Calculated properties

crystal  space group  system  functional  remark  result
ordered Cd0.5Mg0.5Se0.5Te0.5  R3m, No. 160  -  LDA  -  formation energy -0.70 eV/atom
RuCo3Pt2Ni2  P-4m2, No. 115  at p = 4 GPa  HISS  -  density of states within about 0.2 eV of the Fermi level 0.340 states/eV per atom; spin polarisation near the Fermi level -40.37 %; largest spin moment on one atom 2.280 μB
TaMoS2Se2  -  two-dimensional structure, uniaxial strain εxx = +2%, x ∥ shortest lattice vector  PBEsol  doubtful  work function 5.87 eV
BaCa3O4  Pm-3m  -  SevenNet-l3i5 (machine-learned potential)  -  formation energy -2.66 eV/atom
ZrSnS2Se2  P-3m1, No. 164  -  HSE06+D3  -  density 4.817 g/cm³; mean distance to the nearest neighbour 2.606 Å; lattice constant a 3.724 Å; lattice constant c 24.80 Å; mean distance from the Zr site to its 6 nearest neighbours 2.622 Å
Ta5Mo3  P4/mmm, No. 123  -  PBEsol  doubtful: it relaxed to a cell whose proportions differ from the given one's by over 8%  bulk modulus 233 GPa
HfTi2Si3  C2, No. 5  -  r2SCAN  -  density of states within about 0.4 eV of the Fermi level 0.394 states/eV per atom
LaFe2Ga  P6_3/mmc, No. 194  in the unit cell of LaFe2Si  PBEsol  -  elastic constant C13 54.78 GPa; elastic constant C33 153.0 GPa; elastic constant C44 18.29 GPa; largest spin moment on one atom 0.977 μB; Poisson's ratio (Hill average) 0.343; longitudinal speed of sound in a polycrystal 4.912 km/s